the reaction CCHCHC(C)CHC* → CCHCHCCHC* + C* on Ru(0001) | RPBE//rev-vdW-DF2 | activation barrier from the adsorbed reactant: 0.83 eV
low-density a-InGaZnO4 model with ρ = 4.75 g·cm⁻³, Ga atom (neighbours O at 1.81, 1.82 and 1.92 Å; H at 1.65 Å; nearest metal In at 3.14 Å; 1.65 Å from the defect) at an O vacancy holding one H (charge +1; as H on metal; the missing O was bonded to 2 In and 1 Ga; nearest metals Ga at 1.7 Å, In at 2.0 Å, In at 2.4 Å, Ga at 3.3 Å and Zn at 3.8 Å) | r2SCAN meta-GGA (remark: not checked against measurements; a learned potential made the glass; without the cell's charged background, about 0.2 eV higher per unit of positive charge; with the core hole its sign may differ) | initial-state Ga 1s binding-energy shift (relative to its element's mean in the defect-free film): 0.68 eV | initial-state Ga 1s binding-energy shift (relative to the same atom without the defect): 0.86 eV